{"compound": "Sc4Ge2O4Te", "space_group": "C2/c", "system": "(100) surface", "method": "r2SCAN meta-GGA", "electron work function [eV]": 5.76}
{"compound": "CsNi3ScHf2Te6", "space_group": "P31m, no. 157", "system": "temperature: 300", "method": "Boltzmann equation in PET-MAD, on a structure that the potential relaxed and DFT didn't", "orientationally averaged κph at T = 300 K from the BTE with MLIP force constants [W m⁻¹ K⁻¹]": 1.04, "largest principal value of the lattice thermal conductivity tensor at 300 K (machine learning interatomic potential, phonon BTE) [W m⁻¹ K⁻¹]": 1.48, "Boltzmann-transport lattice thermal conductivity κl along the poorest-conducting direction at 300 K from a machine-learned force field [W m⁻¹ K⁻¹]": 0.15, "max-to-min anisotropy ratio of the phonon thermal conductivity at 300 K from BTE calculations with a machine-learned force field": 9.81, "κL,avg (300 K, isotopically pure, BTE, MLIP) [W m⁻¹ K⁻¹]": 1.05, "phonon ⟨Γ/ω⟩ at 300 K (MLIP, BTE) [%]": 2.10}
{"compound": "Ba2Sn4Te5S", "space_group": "P-3m1, no. 164", "system": "carriers: both", "method": "a thermal average over PBEsol's bands (fitted to HSE06's, with spin-orbit coupling)", "conduction-band conductivity mass m*σ based on HSE06 band energies [m_e]": 0.199, "hole conductivity effective mass (HSE06 bands) [m_e]": 0.169}
{"compound": "TiOTe", "space_group": "P213, no. 198", "method": "r²SCAN+U", "ΔEf [eV per atom]": -1.58}
{"compound": "Ba3Al3N5", "space_group": "P213, no. 198", "method": "HSE06 hybrid DFT", "theoretical minimum direct energy gap [eV]": 1.99, "bandgap calculated with spin–orbit coupling (SOC) [eV]": 1.95}
{"compound": "ordered Sn0.25Ge0.25Si0.5(101) surface", "space_group": "Pna21, no. 33", "method": "r2SCAN meta-GGA", "γ_surf [J m-2]": 1.14}
{"compound": "NaAu3Ga4S8", "space_group": "Pbam, no. 55", "system": "gap: own, wavelength: 589, thickness: 500", "method": "r²SCAN with independent particles and r²SCANh's gap, where absorption reaches 1 per μm", "photon energy at which the absorption coefficient reaches 1 μm⁻¹ [eV]": 2.80}
{"compound": "ordered Hg0.5Zn0.5S", "space_group": "I-42d, no. 122", "method": "r²SCAN+rVV10", "volume [A^3/atom]": 22.2}